DFT results

Calculations on YSc3B8 (P6/mmm, no. 191) with MACE-MPA-0 (machine-learned potential) yield a formation energy of -0.76 eV per atom.
With GGA-PBEsol, we obtain for Ga4Al2P3Sb2As (Cm, no. 8) (remark: doubtful: it includes the strain energy of another functional's geometry) a formation energy of -0.28 eV per atom.
Calculations on a sheet of ZrTiS2Se2 (Pm) (1 layer) with GGA-PBE (remark: doubtful: it includes the strain energy of another functional's geometry) yield a formation energy of -1.31 eV per atom.
Calculations on PtNiGeSi (Pmn21, no. 31) with GGA-PBEsol yield a formation energy of -0.53 eV per atom.
With revPBE, we obtain for HfPtSi2 (Pmn21, no. 31) (remark: doubtful: it includes the strain energy of another functional's geometry) a formation energy of -0.58 eV per atom.
Calculations on Pb3SiGe2C6 (P31m, no. 157) with PET-MAD-S 1.6+D3(BJ) (machine-learned potential) yield a formation energy of 0.98 eV per atom.
Calculations on Sr2TiVO6 (P4/mmm, no. 123) with GGA-PBE yield a formation energy of -2.95 eV per atom.
With vdW-DF-C09, we obtain for Pd3RuPt2Si3 (Amm2, no. 38) (remark: doubtful: it includes the strain energy of another functional's geometry) a formation energy of -0.63 eV per atom.
Calculations on Mg3Al2S6 (Pnnm, no. 58) with PET-MAD-S 1.6 (machine-learned potential) yield a formation energy of -1.50 eV per atom.
With PET-MAD-S 1.6 (machine-learned potential), we obtain for Sb2STe2 (C2/m) (remark: doubtful: it includes the strain energy of another functional's geometry) a formation energy of -0.13 eV per atom.
With GGA-PBEsol, we obtain for ZrNi4As2 (P42/mnm, no. 136) a formation energy of -0.61 eV per atom.
With GGA-PBEsol, we obtain for NiPt2Pd3Si3 (Amm2, no. 38) a formation energy of -0.72 eV per atom.
Calculations on B82-Zr2Al (P63/mmc) with PET-OMat-S (machine-learned potential) yield a formation energy of -0.36 eV per atom.
Calculations on TaNbCS (Imm2, no. 44) with MACE-MPA-0 (machine-learned potential) yield a formation energy of -0.54 eV per atom.
With GGA-PBE, we obtain for orthorhombic NiGe (remark: doubtful: it includes the strain energy of another functional's geometry) a formation energy of -0.30 eV per atom.
Calculations on ordered Hf0.125Ti0.875Si (Pm, no. 6) with GGA-PBE (remark: doubtful: it includes the strain energy of another functional's geometry) yield a formation energy of -0.77 eV per atom.